First-principles data

La3Mg7Tl4 (space group Immm) by phonons alone in r²SCAN, at 300 K -> electron λ_mfp (300 K, r2SCAN) 5.2 nm
Cr2C (dichromium carbide) (space group P-31m) by r2SCAN -> theoretical density 6.15 g/cm3, formation energy with respect to competing phases 21 meV/atom, energy of cohesion 4.84 eV per atom, density of states at the Fermi level 0.27 per eV per atom
CuFe2Ti3(PO4)6 (space group P1) by r²SCAN+U (remark: the magnetic order is undecided) -> maximum magnetic moment on an individual atom 3.54 μB, magnetic polarization J 0.19 T, energy advantage of parallel spin alignment over the best alternative arrangement 0.0 meV per magnetic atom
LaMnFeSi2 (space group P4/nmm) by r2SCAN -> V/N 17.7 Å³/atom
Bi2Ge3Te6 (space group R3m) by G₀W₀@r²SCAN -> G0W0/r2SCAN relative band narrowing at EF -9 %, occupied bandwidth from G₀W₀ on top of r²SCAN 14.47 eV, quasiparticle renormalization factor Z at EF from G₀W₀ on top of r²SCAN 0.754
Sr2PtIn3 (space group Cm) by PBEsol -> ρel-ph (T = 300 K, lowest-resistivity direction) 25.78 micro-ohm cm, electrical resistivity anisotropy ratio (max/min) 2.51, Ziman resistivity ρe-ph at T = 77 K 7.29 micro-ohm cm, phonon-limited TCR at room temperature 0.342 % per K, τ_Drude(300 K) 13.8 fs, ħω_p (PBEsol) 3.25 eV
Ba5Ta2O10 (space group Cmc2_1) by r²SCANh -> theoretical direct gap Eg^dir 4.30 eV, bandgap calculated with spin–orbit coupling (SOC) 4.23 eV, theoretical density 6.91 g/cm3, formation energy with respect to competing phases 6 meV/atom
SrZn2O3 (space group Immm) by r²SCAN0 -> high-frequency dielectric constant ε∞ 3.66, lowest optical phonon frequency at Γ 102 1/cm, highest zone-centre phonon wavenumber with the longitudinal-optical (LO) correction 677 1/cm